Computed values

[PBEsol+DMFT] Ba3ScRu2O9 [P-3m1]: largest local d moment surviving at long times in the paramagnet = 1.672 μB, largest instantaneous d-electron local moment = 2.166 μB
[PBEsol+DMFT] Mn3Ge [No. 221]: largest local d moment surviving at long times in the paramagnet = 1.922 μB, largest instantaneous d-electron local moment = 2.610 μB
[PBEsol+DMFT] Cu3MnSc4 [No. 47]: largest local d moment surviving at long times in the paramagnet = 3.059 μB, largest instantaneous d-electron local moment = 3.301 μB
[PBEsol+DMFT] CrNbN(110) slab [No. 129], film thickness 4.2 Å: largest local d moment surviving at long times in the paramagnet = 0.260 μB, largest instantaneous d-electron local moment = 2.030 μB, mass enhancement m*/m = 1.251
[PBEsol+DMFT] monoclinic Sr2SiO4, Nb-for-Si substitution, 1 of 4 replaced: largest local d moment surviving at long times in the paramagnet = 0.759 μB, largest instantaneous d-electron local moment = 1.505 μB
[PBEsol+DMFT] SnV2ZrSe8 [No. 10]: largest local d moment surviving at long times in the paramagnet = 1.443 μB, largest instantaneous d-electron local moment = 2.168 μB
[PBEsol+DMFT] cation-ordered rock-salt NbLi3O4, Pb-for-Li substitution, 1 of 12 replaced: largest local d moment surviving at long times in the paramagnet = 0.507 μB, largest instantaneous d-electron local moment = 1.459 μB
[PBEsol+DMFT] PbCuF6 [No. 148]: largest local d moment surviving at long times in the paramagnet = 0.945 μB, largest instantaneous d-electron local moment = 0.983 μB
[PBEsol+DMFT] FePt2Au [R-3m], (11-20) surface, 6.9 Å film: largest local d moment surviving at long times in the paramagnet = 2.965 μB, largest instantaneous d-electron local moment = 3.081 μB
[PBEsol+DMFT] CrFe3Ir4 [I4/mmm], (100) surface, 7.5 Å film: largest local d moment surviving at long times in the paramagnet = 2.299 μB, largest instantaneous d-electron local moment = 2.639 μB
[PBEsol+DMFT] Cr3CN [Cmcm], (110) surface, 5.3 Å film: largest local d moment surviving at long times in the paramagnet = 1.023 μB, largest instantaneous d-electron local moment = 2.225 μB, mass enhancement m*/m = 1.759
[PBEsol+DMFT] Nb2Hf2CN3 [No. 10]: largest local d moment surviving at long times in the paramagnet = 0.079 μB, largest instantaneous d-electron local moment = 1.609 μB, mass enhancement m*/m = 1.072